{"formula": "Zr4CoCu", "sg": "I422", "case": "(100) surface", "xc": "r²SCAN", "vacuum work function [eV]": 3.7}
{"formula": "Re3Pd", "sg": "Pm-3m, #221", "xc": "r²SCAN", "ΔHf [eV/atom]": 0.1}
{"formula": "Sr2ZnTeO6", "sg": "C2/m, #12", "xc": "r²SCAN", "volumetric mass density [g cm⁻³]": 6.14, "energy above the convex hull of competing phases [meV/atom]": 6, "cohesive energy per atom [eV/atom]": 4.66}
{"formula": "AsN9", "sg": "P21/c", "xc": "G0W0@r2SCAN", "calculated Eg (G0W0) [eV]": 5.80}
{"formula": "BiInS2", "sg": "P21/c, #14", "case": "spin polarization neglected", "xc": "r2SCAN+rVV10", "ΔHf [eV/atom]": -0.5}
{"formula": "D019 MoRh3", "xc": "r²SCAN", "ΔHf [eV/atom]": -0.3}
{"formula": "Ca7Mg4CdO12", "sg": "P3m1, #156", "xc": "PBE0", "volumetric mass density [g cm⁻³]": 3.88, "energy above the convex hull of competing phases [meV/atom]": 79}
{"formula": "Cu3AlS4", "sg": "I-42m", "case": "(114) surface", "xc": "r²SCAN", "specific surface energy [J m-2]": 0.7}
{"formula": "MoCr47C48", "sg": "P-62m, #189", "xc": "r²SCAN", "volume per atom [Å³/atom]": 8}
{"formula": "Pb2Te5", "sg": "P1, #1", "xc": "r2SCAN+rVV10", "bulk elastic modulus [GPa]": 21}
{"formula": "RbAu3Se2", "sg": "P-3m1, #164", "xc": "DD-r2SCANH with spin-orbit coupling", "bandgap difference (lowest direct − fundamental, DD-r2SCANH) [eV]": 0.52}
{"formula": "Zr2TaSi2 (211) surface", "sg": "P4/mbm, #127", "xc": "r²SCAN", "specific surface energy [J m-2]": 2.2}
{"formula": "Fe2Co2Al7", "sg": "C2/m, #12", "xc": "r²SCAN", "maximum atomic magnetic moment μ_max [Bohr magnetons]": 2.00, "magnetisation μ0M [T]": 0.40, "magnitude of the spin polarisation of the Fermi-level density of states [%]": 22, "energetic preference for ferromagnetism over the lowest-lying alternative ordering [meV per magnetic atom]": 18}
{"formula": "Ca3PbS4", "sg": "Pmmm, #47", "xc": "optB86b-vdW", "volumetric mass density [g cm⁻³]": 3.99, "energy above the convex hull of competing phases [meV/atom]": 19}
{"formula": "thortveitite-type indium disilicate", "case": "C interstitial (C_i)", "xc": "r2SCAN, against HSE06's band edges", "donor ionisation energy (EC − ED) [eV]": 1.78, "acceptor level position above Ev [eV]": 4.16, "trap depth of the deepest defect level, relative to the nearest band edge [eV]": 1.78}
{"formula": "RbBiTe2", "sg": "R-3m", "xc": "r2SCAN+rVV10", "modulus of elasticity in shear [GPa]": 17, "Young's modulus of elasticity [GPa]": 42}
{"formula": "Sm8Pd7ZnSb16", "sg": "I-4m2, #119", "xc": "r²SCAN", "modulus of elasticity in shear [GPa]": 29, "Young's modulus of elasticity [GPa]": 78}
{"formula": "Li16Fe8GaB7O32", "sg": "C2, #5", "xc": "HSE06", "total magnetic moment per atom [μB/atom]": 0.0}
{"formula": "CaCd2Sb2 (10-11) surface", "sg": "P-3m1, #164", "xc": "the study of adsorption in HSE06+D4 (starting from r2SCAN's structures)", "CO adsorption energy (HSE06+D4) [eV]": -0.50}
{"formula": "Nb3S5", "sg": "P1, #1", "xc": "r²SCAN", "modulus of elasticity in shear [GPa]": 63, "Young's modulus of elasticity [GPa]": 153}
{"formula": "Ag2HgGeTe2S2", "sg": "P1, #1", "xc": "r²SCAN", "ΔHf [eV/atom]": -0.2}
{"formula": "La2BiO2", "sg": "I4/mmm, #139", "xc": "r2SCAN+rVV10", "ΔHf [eV/atom]": -3.0}
{"formula": "Hg3CdSe4", "sg": "I-42m, #121", "xc": "the study of doping limits (r2SCAN+rVV10, against HSE06's band edges)", "n-type doping limit below the conduction band minimum [eV]": -0.92}
{"formula": "LaRhI", "sg": "P-3m1, #164", "xc": "r2SCAN+rVV10", "modulus of elasticity in shear [GPa]": 14, "Young's modulus of elasticity [GPa]": 38}